Simulation summary

We ran r2SCAN+rVV10 on the reaction Si-CH3 + H2 → Si-H + CH4 of one molecule with one Si-CH3 bond in amorphous hydrogenated silicon carbonitride (a-SiCN:H) containing 39 at.% hydrogen (Si36N22C28H54 model) (one bond selected for low E_product, r = 1.85 Å, θ(Si–C–X) = 108°/110°/114°, nearest neighbors of attacked Si: 2 N and 2 C, of leaving C: 3 H and 1 Si) (remark: not checked against measurements; the glass is a bond-switching model) and found that its pre-reaction complex (PRC) formation energy from the free gas molecule and the empty glass host is -0.05 eV. When the reaction Si-Si + HF → Si-F + H-Si of one molecule with one Si-Si bond in amorphous Si52N56H16 (a model of Si-rich SiN:H at 13 at.% H concentration) (attack on Si bonded to 3 N and 1 Si at one representative 2.34 Å bond, displacing Si bonded to 3 N and 1 Si at 94°, 101° and 129° to the breaking bond) is calculated with r2SCAN+rVV10 (remark: not checked against measurements; the glass is a bond-switching model), the pre-reaction complex (PRC) formation energy from the free gas molecule and the empty glass host is -0.37 eV. When the reaction Si-O + HF → Si-F + H-O of one molecule with one Si-O bond in non-crystalline SiOₓ of composition x = 1.5 (Si44O66 cell) (single site selected for low E_TS, d(Si–O) = 1.65 Å, θ(Si–O–Si) = 136°, attacked Si bonded to 3 O + 1 Si, leaving O to 2 Si) is calculated with PBE0-D3(BJ) on r2SCAN+rVV10 geometries (remark: not checked against measurements; the glass is a bond-switching model), the pre-reaction complex (PRC) formation energy from the free gas molecule and the empty glass host is -0.34 eV. When the reaction Si-O + HF → Si-F + H-O of one molecule with one Si-O bond in amorphous MgSiO3 (at one 1.7 Å bond picked as typical, with the attacked Si bonded to 4 O, and the leaving O to 2 Si and 1 Mg at angles of 110° and 111° to the bond) is calculated with r2SCAN+rVV10 (remark: not checked against measurements; a learned potential made the glass; the search is unsure in glasses with a metal), the pre-reaction complex (PRC) formation energy from the free gas molecule and the empty glass host is 1.21 eV.